First-principles data

With r2SCAN+rVV10, we obtain for Br1 H1 I1 Y1 [R3m] an energy above hull of 7 meV/atom, a cohesive energy of 3.97 eV/atom, a density of 5.06 g/cm³ and a formation energy with spin-orbit coupling of -1.561 eV/atom.
With r2SCAN shifted to the HSE06 gap, we obtain for titanium tin oxide (TiSn2O4) [P4_2/mbc] a refractive index at 589 nm (across c) of 2.68 and a refractive index at 589 nm (along c) of 2.71.
With r²SCAN, we obtain for Cu2 In3 Ni1 Sc2 Zr1 [Amm2] a nearest neighbours (Ni–In) of 2.61 Å, a nearest neighbours (Cu–In) of 2.71 Å, a nearest neighbours (Sc–Cu) of 2.85 Å and a nearest neighbours (Zr–Cu) of 2.85 Å.
With r2SCAN+U, we obtain for gadolinium nickel oxide (GdNi2O4) [Fd-3m] a wavelength (dip in reflectance) of 490 nm and a reflectance (dip in reflectance) of 4 %.
With r2SCAN+rVV10, we obtain for KZnSbS3 [P21/m] an electrons per atom (filled shells, K 3p) of 6.0, a band centre from the valence band top (filled shells, K 3p) of -13.18 eV, an electrons per atom (filled shells, Zn 3d) of 10, a band centre from the valence band top (filled shells, Zn 3d) of -6.03 eV, an electrons per atom (filled shells, Sb 5s) of 1.9 and a band centre from the valence band top (filled shells, Sb 5s) of -7.76 eV.
Calculations on the Ba-Pd-Ga compound Ba2PdGa5 [Cmcm] with r²SCAN yield a mean Bader basin volume (Ba) of 25.9 Å³, a mean Bader basin volume (Pd) of 27.9 Å³ and a mean Bader basin volume (Ga) of 22.1 Å³.
Calculations on potassium chromium uranium selenide (K2CrU2Se6) [C2/m] with r2SCAN+rVV10 yield a formation energy of -1.39 eV/atom.
With r2SCAN+rVV10, we obtain for cobalt platinum telluride (CoPtTe4) [P2/m] a plasma frequency of 3.94 eV, a rms Fermi velocity of 7.16 ×10⁵ m/s, a resistivity times mean free path of 24.1 ×10⁻¹⁶ Ω m², a lowest plasma frequency of 3.10 eV, a highest plasma frequency of 4.36 eV and a resistivity times mean free path along best axis of 19.8 ×10⁻¹⁶ Ω m².